CNbV [#10] was studied in SCAN, where its electronic density of states near the Fermi level (within about 0.2 eV) equals 0.370 states/eV per atom.
MoSnTe$_4$ [#187] (in the MoVTe$_4$ lattice) was studied in rev-vdW-DF2, where its electronic density of states near the Fermi level (within about 0.2 eV) equals 0.425 states/eV per atom.